First-principles data

Crystal & Space group & Functional & Result \\
\hline
Pd5SnAs & P4/mmm & r2SCAN & mean Bader basin volume (Pd) 16.7 Å³; mean Bader basin volume (Sn) 16.0 Å³; mean Bader basin volume (As) 14.4 Å³ \\
MgRh14Cu & P4/mmm & r2SCAN & mean Bader basin volume (Mg) 4.8 Å³; mean Bader basin volume (Rh) 14.6 Å³; mean Bader basin volume (Cu) 10.7 Å³ \\
C$_{11}$H$_{10}$Cl$_{2}$CuIN$_{2}$S$_{2}$ & P$\bar{1}$, No. 2 & r2SCAN+rVV10 & mean Bader basin volume (Cl) 29.9 Å³ \\
SrLa2Se4 & I-42d & r2SCAN+rVV10 & mean Bader basin volume (Sr) 18.4 Å³; mean Bader basin volume (La) 21.6 Å³; mean Bader basin volume (Se) 32.0 Å³ \\
intermetallic Ca$_{2}$In & Pnma, No. 62 & r2SCAN & mean Bader basin volume (Ca) 17.8 Å³; mean Bader basin volume (In) 60.8 Å³ \\
In2Se5 & C2/m & r2SCAN+rVV10 & mean Bader basin volume (In) 19.5 Å³; mean Bader basin volume (Se) 30.4 Å³ \\
intermetallic Mg$_{4}$In$_{5}$Ga & P4/mmm, No. 123 & r2SCAN & mean Bader basin volume (Mg) 8.2 Å³; mean Bader basin volume (In) 34.3 Å³; mean Bader basin volume (Ga) 20.9 Å³ \\
C$_{30}$H$_{18}$N$_{6}$O$_{4}$S$_{12}$ & P$\bar{1}$, No. 2 & r2SCAN+rVV10 & mean Bader basin volume (C) 9.5 Å³; mean Bader basin volume (H) 5.4 Å³; mean Bader basin volume (O) 16.9 Å³; mean Bader basin volume (N) 16.6 Å³; mean Bader basin volume (S) 24.2 Å³ \\
scandium gallium sulfide (Sc$_{4}$Ga$_{2}$S) & C2/m, No. 12 & r2SCAN & mean Bader basin volume (Sc) 13.3 Å³; mean Bader basin volume (Ga) 30.5 Å³; mean Bader basin volume (S) 25.2 Å³ \\
Nb5MoMn4 & P4/mmm & r2SCAN & mean Bader basin volume (Nb) 14.4 Å³; mean Bader basin volume (Mo) 17.3 Å³; mean Bader basin volume (Mn) 14.5 Å³ \\
FrBeCl3 & C2/m & r2SCAN+rVV10 & mean Bader basin volume (Fr) 41.3 Å³; mean Bader basin volume (Be) 1.8 Å³; mean Bader basin volume (Cl) 33.4 Å³ \\
scandium zirconium rhodium silicide (Sc$_{2}$ZrRh$_{3}$Si$_{3}$) & Amm2, No. 38 & r2SCAN & mean Bader basin volume (Sc) 10.3 Å³; mean Bader basin volume (Zr) 13.4 Å³; mean Bader basin volume (Rh) 19.3 Å³; mean Bader basin volume (Si) 16.6 Å³ \\
intermetallic Sc$_{4}$Pt$_{5}$In & P4/mmm, No. 123 & r2SCAN & mean Bader basin volume (Sc) 10.0 Å³; mean Bader basin volume (Pt) 24.4 Å³; mean Bader basin volume (In) 15.8 Å³ \\
intermetallic Ti$_{3}$MoMn$_{4}$ & P4/mmm, No. 123 & r2SCAN & mean Bader basin volume (Ti) 10.0 Å³; mean Bader basin volume (Mo) 15.0 Å³; mean Bader basin volume (Mn) 15.3 Å³ \\
NaPr(SeO$_{4}$)$_{2}$ & P$\bar{1}$, No. 2 & r2SCAN & mean Bader basin volume (Na) 9.4 Å³; mean Bader basin volume (Pr) 16.6 Å³; mean Bader basin volume (Se) 8.1 Å³; mean Bader basin volume (O) 16.1 Å³ \\
CuOF$_{2}$ & C2/m, No. 12 & r2SCAN+rVV10 & mean Bader basin volume (Cu) 9.7 Å³; mean Bader basin volume (O) 14.1 Å³; mean Bader basin volume (F) 13.0 Å³ \\
intermetallic Hf$_{2}$MoNi & P4/mmm, No. 123 & r2SCAN & mean Bader basin volume (Hf) 14.6 Å³; mean Bader basin volume (Mo) 20.7 Å³; mean Bader basin volume (Ni) 18.1 Å³ \\
ScAmSe3 & Cmcm & r2SCAN & mean Bader basin volume (Sc) 10.7 Å³; mean Bader basin volume (Am) 21.0 Å³; mean Bader basin volume (Se) 30.2 Å³ \\
gold tin phosphide (AuSn$_{2}$P) & R$\bar{3}$m, No. 166 & r2SCAN & mean Bader basin volume (Au) 25.5 Å³; mean Bader basin volume (Sn) 20.0 Å³; mean Bader basin volume (P) 23.1 Å³ \\
potassium lead uranium oxide (K$_{4}$PbU$_{3}$O$_{12}$) & Im$\bar{3}$m, No. 229 & r2SCAN & mean Bader basin volume (K) 19.3 Å³; mean Bader basin volume (Pb) 20.1 Å³; mean Bader basin volume (U) 14.3 Å³; mean Bader basin volume (O) 15.9 Å³ \\
calcium cobalt gallium carbide (Ca$_{2}$Co$_{2}$GaC) & Immm, No. 71 & r2SCAN & mean Bader basin volume (Ca) 14.3 Å³; mean Bader basin volume (Co) 19.3 Å³; mean Bader basin volume (Ga) 23.4 Å³; mean Bader basin volume (C) 16.2 Å³ \\
C$_{2}$H$_{8}$Cl$_{2}$MnN$_{4}$O$_{2}$ & Iba2, No. 45 & r2SCAN+rVV10 & mean Bader basin volume (Mn) 10.7 Å³; mean Bader basin volume (C) 3.8 Å³; mean Bader basin volume (O) 14.6 Å³; mean Bader basin volume (N) 16.3 Å³; mean Bader basin volume (H) 3.0 Å³; mean Bader basin volume (Cl) 30.2 Å³ \\
Sc2AuS & Cmcm & r2SCAN & mean Bader basin volume (Sc) 11.1 Å³; mean Bader basin volume (Au) 28.6 Å³; mean Bader basin volume (S) 25.9 Å³ \\
C10H16N2O9S3 & P-1 & r2SCAN+rVV10 & mean Bader basin volume (C) 7.8 Å³; mean Bader basin volume (H) 5.7 Å³; mean Bader basin volume (O) 17.3 Å³; mean Bader basin volume (N) 11.1 Å³; mean Bader basin volume (S) 6.7 Å³ \\